Calculated properties

formula & space group & theory & computed band gap [eV] \\
\hline
ordered Ca2Pd2Zn0.5Hg0.5 & C2/m, No. 12 & HSEsol+SOC & 0.00 \\
CuLaSb & P6_3/mmc, No. 194 & optB88-vdW & 0.00 \\